Calculated properties

| Compound | Symmetry | Case | Functional | Remark | Result |
|---|---|---|---|---|---|
| amorphous InGaZnO4 of low density (5.53 g/cm³) | - | Ga atom (neighbours O at 1.81, 1.85, 1.85 and 1.93 Å; nearest metal Zn at 2.88 Å; 6.28 Å from the defect) at an O vacancy holding one H (charge 0; as H on metal; the missing O was bonded to 1 In, 1 Ga and 1 Zn; nearest metals Zn at 1.8 Å, In at 2.4 Å, Ga at 2.8 Å, In at 3.2 Å and Zn at 3.4 Å) | DFT (r2SCAN) | not checked against measurements; a learned potential made the glass; it may ionize in a larger cell; this method's Ga and In couplings were 30 to 70% too small in two measured radicals; the isotropic part lacks core polarization; this form is never the stable one in HSE06 | isotropic ⁶⁹Ga hyperfine coupling 66.8 MHz; principal ⁶⁹Ga hyperfine value (smallest in size) 65.2 MHz; principal ⁶⁹Ga hyperfine value (middle in size) 65.5 MHz; principal ⁶⁹Ga hyperfine value (largest in size) 69.6 MHz |
| amorphous Si3N4 with 4.3 F and 4.3 NH per nm² | - | reaction RuO4 → RuO4* (in which the surface's N-Si bond parts), 1.16 nm² cell | r2SCAN+rVV10 | its edge-sharing tetrahedra may be unusually reactive; one patch of a glass that a learned potential made; the slab has a lower form | length of the new O-Si bond in the product 1.66 Å |
| alpha-quartz SiO2 | P3_221, no. 154 | Au_Si defect, charge -2, spin 1/2, about C1 symmetry, nucleus: O with 1 Si at 1.55 Å and 1 Au at 2.38 Å, 2.38 Å from the atom with the most spin | DD-PBE0 on HSE06 geometries | - | isotropic ¹⁷O hyperfine coupling a -31.0 MHz; axial ¹⁷O hyperfine coupling b (A∥ = a + 2b) -8.05 MHz; quadrupole coupling eQVzz/h of ¹⁷O -2.78 MHz; net spin on the atom (in its Voronoi cell) 0.045 electrons |
| Ru(0001), with a full layer of H in fcc hollows | - | C atom (bonded to H and 2 C, and to 2 Ru of the surface) of intact adsorbed 3-hexyne, coverage 0.99 per nm² | RPBE ΔSCF on r2SCAN+rVV10 geometries | not checked against measurements; at best metastable, as a reacted form is lower; a bond of the surface opens | core-level C 1s binding-energy shift (relative to C bonded to 2 C in gaseous hexyne, after adding the adsorbate-free surface's work function) -0.70 eV |
| Ta(NH)I4 adsorbed on N-terminated ε-TaN(10-11) | - | - | RPBE//rev-vdW-DF2 | the same calculation in rev-vdW-DF2 missed its lab check | formation energy (against Ta(s), HI(g), NH3(g) and H2(g)) -6.51 eV |
| non-crystalline In-Zn oxide of metal composition In:Zn = 1:2 | - | O atom (bonded to 4 Zn; to 2 In and 3 Zn without the defect; 3.82 Å from the defect) at an O vacancy holding one H (charge +1; as H on metal; the missing O was bonded to 4 In; nearest metals In at 1.9 Å, In at 2.2 Å, In at 2.5 Å, Zn at 2.9 Å and In at 2.9 Å) | LAK on r2SCAN geometries | such values missed their lab check; a learned potential made the glass | quadrupole coupling C_Q of ¹⁷O 2.08 MHz |
| F⁻-induced scission of the Ge-H bond of GeH(GeH3)2-H (a Ge model cluster) in water | - | 6 additional explicit water molecules, 1 M etchant, direct pathway without adduct formation | ωB97M-V/C-PCM//B3LYP-D4 | this method missed its lab check; ωB97M-V's barriers for Ge and SiGe are far above those from measured etch rates | Gibbs energy barrier at 25 °C (largest rise from the reactants or any minimum reached first) 167.4 kJ/mol; log10 of the Eyring rate per bond in s⁻¹ (25 °C, 1 mol/L of etchant) -16.5 |
| Mo(110) (clean surface) | - | reaction [C4H10N]* + MoO2Cl2 → Cl* + [C4H10N]MoO2Cl* at a full inhibitor layer of butylamine (bound by BuNH2 → C4H10N* + ½ H2; 5.9 per nm²), 10 Pa gas pressure, 1.54 nm² cell | transition-state theory on optB88-vdW//r2SCAN+rVV10 | not checked against measurements; from a constrained structure, not a true saddle; other bonds change too; the adsorbed precursor is ionized, so this holds only at about one per cell; the top may be a constrained point on the way into the layer; with estimated vibrations | log10 of the net rate per site in s⁻¹, ignoring competing reactions (250 °C) -20.4; log10 of the net rate per site in s⁻¹, ignoring competing reactions (400 °C) -16.0; log10 of the net rate per site in s⁻¹, ignoring competing reactions (550 °C) -13.1 |